a collision-limit estimate on PBE0-D3(BJ) gives the gas-phase reaction BMe2(CF3) → BMe(CF3) + Me (remark: not checked against measurements) a log10 of an upper bound on the high-pressure rate constant in s⁻¹ at 200 °C of -30.2, a log10 of an upper bound on the high-pressure rate constant in s⁻¹ at 300 °C of -21.7 and a log10 of an upper bound on the high-pressure rate constant in s⁻¹ at 400 °C of -15.7.
a collision-limit estimate on PBE0-D3(BJ) gives the gas-phase reaction Ta(NEt)(OiPr)3 → Ta(NEt)(OiPr)2 + OiPr (remark: not checked against measurements) a log10 of an upper bound on the high-pressure rate constant in s⁻¹ at 200 °C of -30.6, a log10 of an upper bound on the high-pressure rate constant in s⁻¹ at 300 °C of -21.5 and a log10 of an upper bound on the high-pressure rate constant in s⁻¹ at 400 °C of -15.2.
a collision-limit estimate on ωB97M-V//PBE0-D3(BJ) gives the gas-phase reaction SnCpCl3 → SnCpCl2 + Cl (remark: not checked against measurements) a log10 of an upper bound on the high-pressure rate constant in s⁻¹ at 200 °C of -21.7, a log10 of an upper bound on the high-pressure rate constant in s⁻¹ at 300 °C of -14.9 and a log10 of an upper bound on the high-pressure rate constant in s⁻¹ at 400 °C of -10.0.
a collision-limit estimate on ωB97M-V//PBE0-D3(BJ) gives the gas-phase reaction [ScH3]2 → 2 ScH3 (remark: not checked against measurements; unsure, as CCSD(T) disagrees) a log10 of an upper bound on the high-pressure rate constant in s⁻¹ at 200 °C of -6.9, a log10 of an upper bound on the high-pressure rate constant in s⁻¹ at 300 °C of -2.4 and a log10 of an upper bound on the high-pressure rate constant in s⁻¹ at 400 °C of 0.8.
a collision-limit estimate on r2SCAN-D4//PBE0-D3(BJ) gives the gas-phase reaction Co(CO)3(NO) → Co(CO)2(NO) + CO (remark: not checked against measurements; the functionals disagree widely; the program warned about an electronic state) a log10 of an upper bound on the high-pressure rate constant in s⁻¹ at 200 °C of -2.2, a log10 of an upper bound on the high-pressure rate constant in s⁻¹ at 300 °C of 1.4 and a log10 of an upper bound on the high-pressure rate constant in s⁻¹ at 400 °C of 4.0.
a collision-limit estimate on CCSD(T)//PBE0-D3(BJ) predicts that the gas-phase reaction AlH2F → AlH2 + F (remark: not checked against measurements) has a log10 of an upper bound on the high-pressure rate constant in s⁻¹ at 200 °C of -56.2, a log10 of an upper bound on the high-pressure rate constant in s⁻¹ at 300 °C of -43.5 and a log10 of an upper bound on the high-pressure rate constant in s⁻¹ at 400 °C of -34.5.
a collision-limit estimate on PBE0-D3(BJ) gives the gas-phase reaction Hf(NMe2)(OMe)3 → Hf(OMe)3 + NMe2 (remark: not checked against measurements) a log10 of an upper bound on the high-pressure rate constant in s⁻¹ at 200 °C of -18.9, a log10 of an upper bound on the high-pressure rate constant in s⁻¹ at 300 °C of -12.0 and a log10 of an upper bound on the high-pressure rate constant in s⁻¹ at 400 °C of -7.1.
a collision-limit estimate on r2SCAN-D4//PBE0-D3(BJ) gives the gas-phase reaction ZrCl(OH)3 → ZrCl(OH)2 + OH (remark: not checked against measurements) a log10 of an upper bound on the high-pressure rate constant in s⁻¹ at 200 °C of -39.1, a log10 of an upper bound on the high-pressure rate constant in s⁻¹ at 300 °C of -29.3 and a log10 of an upper bound on the high-pressure rate constant in s⁻¹ at 400 °C of -22.5.
a collision-limit estimate on CCSD(T)//PBE0-D3(BJ) gives the gas-phase reaction Cu(nacnac)(thf) → Cu(nacnac) + THF (nacnac: N,N'-dimethyl-2,4-pentanediiminato, thf: tetrahydrofuran) (remark: not checked against measurements) a log10 of an upper bound on the high-pressure rate constant in s⁻¹ at 200 °C of 12.5.
a collision-limit estimate on PBE0-D3(BJ) gives the gas-phase reaction Ge(nPr)Cl3 → GeCl3 + nPr (remark: not checked against measurements) a log10 of an upper bound on the high-pressure rate constant in s⁻¹ at 200 °C of -13.9, a log10 of an upper bound on the high-pressure rate constant in s⁻¹ at 300 °C of -8.0 and a log10 of an upper bound on the high-pressure rate constant in s⁻¹ at 400 °C of -3.8.
a collision-limit estimate on ωB97M-V//PBE0-D3(BJ) predicts that the gas-phase reaction W(OiPr)5 → W(OiPr)4 + OiPr (remark: not checked against measurements) has a log10 of an upper bound on the high-pressure rate constant in s⁻¹ at 200 °C of -16.1, a log10 of an upper bound on the high-pressure rate constant in s⁻¹ at 300 °C of -9.8 and a log10 of an upper bound on the high-pressure rate constant in s⁻¹ at 400 °C of -5.4.
a collision-limit estimate on PBE0-D3(BJ) predicts that the gas-phase reaction Mn(CF3)(CO)5 → Mn(CO)5 + CF3 (remark: not checked against measurements) has a log10 of an upper bound on the high-pressure rate constant in s⁻¹ at 200 °C of -4.6, a log10 of an upper bound on the high-pressure rate constant in s⁻¹ at 300 °C of -0.6 and a log10 of an upper bound on the high-pressure rate constant in s⁻¹ at 400 °C of 2.2.
a collision-limit estimate on ωB97M(2)//PBE0-D3(BJ) predicts that the gas-phase reaction Ga(vinyl)3 → Ga(vinyl)2 + vinyl (remark: not checked against measurements) has a log10 of an upper bound on the high-pressure rate constant in s⁻¹ at 200 °C of -20.6, a log10 of an upper bound on the high-pressure rate constant in s⁻¹ at 300 °C of -13.6 and a log10 of an upper bound on the high-pressure rate constant in s⁻¹ at 400 °C of -8.7.
a collision-limit estimate on r2SCAN-D4//PBE0-D3(BJ) predicts that the gas-phase reaction BCpMe2 → BCpMe + Me (remark: not checked against measurements) has a log10 of an upper bound on the high-pressure rate constant in s⁻¹ at 200 °C of -22.1, a log10 of an upper bound on the high-pressure rate constant in s⁻¹ at 300 °C of -15.0 and a log10 of an upper bound on the high-pressure rate constant in s⁻¹ at 400 °C of -10.0.
a collision-limit estimate on PBE0-D3(BJ) predicts that the gas-phase reaction TaF4(NEtMe) → TaF3(NEtMe) + F (remark: not checked against measurements) has a log10 of an upper bound on the high-pressure rate constant in s⁻¹ at 200 °C of -45.8, a log10 of an upper bound on the high-pressure rate constant in s⁻¹ at 300 °C of -34.8 and a log10 of an upper bound on the high-pressure rate constant in s⁻¹ at 400 °C of -27.1.
a collision-limit estimate on CCSD(T)//PBE0-D3(BJ) gives the gas-phase reaction InMe2(OH) → InMe(OH) + Me (remark: not checked against measurements) a log10 of an upper bound on the high-pressure rate constant in s⁻¹ at 200 °C of -10.5, a log10 of an upper bound on the high-pressure rate constant in s⁻¹ at 300 °C of -5.5 and a log10 of an upper bound on the high-pressure rate constant in s⁻¹ at 400 °C of -2.0.